Simulation summary

HSE06 on r²SCAN geometries gives the (111) ISF in cubic gallium phosphide (F-43m, #216) (3% tensile strain normal to the plane, including the work done against the constant normal stress) (remark: not checked against measurements) a planar fault energy of 27.0 mJ/m².

DFT (r2SCAN) predicts that the inversion domain boundary of Holt's type on (10-10) in SiC (P63mc) (after sliding sideways from the ideal structure) (remark: not checked against measurements) has a planar fault energy of 2114 mJ/m².

LDA on r²SCAN geometries gives the intrinsic stacking fault on (111) in GaAs (F-43m) (with 10×10²⁰ free electrons per cm³) (remark: not checked against measurements) a planar fault energy of 39.7 mJ/m².

LDA on r²SCAN geometries gives the (10-10) IDB* in hexagonal boron nitride (P63mc, #186) (remark: not checked against measurements) a planar fault energy of 877 mJ/m².